Simulation summary

Q: What does PET-OMat-S (machine-learned potential) give for Ga4Se2Te3S (#1)?
A: The average volume per atom is 29 Å³ per atom.

Task: estimate the LDA result for Y3Ru2Cd (#123) (remark: doubtful: it includes the strain energy of another functional's geometry).
Answer: enthalpy of formation -0.4 eV per atom

Q: What does PBEsol give for LaScZn4 (P6/mmm)?
A: The average volume per atom is 20 Å³ per atom.

Q: What does TASK give for NaBeAs (#187)?
A: The hole eff. mass (directional harmonic avg.) is 0.360 m0.

Q: What does HSE06 give for TlTeH (P-1) (+1.6% biaxial strain in the (100) plane, other dimensions held)?
A: The theoretical E_g (direct) is 0.693 eV.

Task: estimate the mBEEF result for Cs2BaCl2Br2 (#139) (at the lattice parameters of Cs2PbCl2Br2).
Answer: theoretical E_g (direct) 5.353 eV

Q: What does HSE06 give for Ag2CdSiSe3Te (#8) (-3% (100) biaxial strain) (remark: without LO-TO splitting)?
A: The maximum zone-center phonon frequency (no LO-TO splitting) is 427 cm⁻¹.

Task: estimate the PET-OMat-S (machine-learned potential) result for Ti2CuAl (#123).
Answer: average volume per atom 15 Å³ per atom

Task: estimate the r2SCAN+D3(BJ)+SOC result for NbNS (#71) (remark: doubtful: it includes the strain energy of another functional's geometry).
Answer: enthalpy of formation -0.9 eV per atom

Task: estimate the BLYP result for TiPd2Sb (#123).
Answer: average volume per atom 18 Å³ per atom

Task: estimate the r2SCAN result for MgAl2TiO6 (#146) (uniaxial [0001] strain of -2.4%).
Answer: average volume per atom 9 Å³ per atom

Q: What does PET-MAD-S 1.6 (machine-learned potential) give for InGa4P2Sb3 (#160) (at 2 gigapascals)?
A: The wavenumber of the lowest-lying optical phonon at the Brillouin zone centre (negative if imaginary) is 34.47 cm⁻¹.

Task: estimate the rSCAN result for KRbLi2ZrTe4 (#3) (remark: doubtful: it includes the strain energy of another functional's geometry).
Answer: enthalpy of formation -1.2 eV per atom

Task: estimate the HSE06 result for ZrMn4Cu (#216).
Answer: theoretical energy band gap 0.0 eV

Task: estimate the r2SCAN result for CrNi2 (#194) (remark: doubtful).
Answer: spin polarization near E_F -7.44 % and highest spin moment of any atom 0.513 μ_B

Q: What does Stillinger-Weber (force field) give for Cd4SSe2Te (#82)?
A: The Voigt–Reuss–Hill shear modulus is 29.54 GPa, the modulus of elasticity (Hill average) is 74.58 GPa, the elastic tensor component C11 is 84.32 GPa, the elastic tensor component C12 is 36.03 GPa, the elastic tensor component C13 is 36.40 GPa and the elastic tensor component C33 is 83.88 GPa.